crystal; symmetry; system; theory; result
Sn₃SeS₅; R3; -1.5% uniaxial strain along [11-20]; HSE06+D3(BJ); volume 22 Å³ per atom
Pb₅Se₄Te; R3m; -; HSE06 hybrid DFT; electron effective mass 0.62 electron masses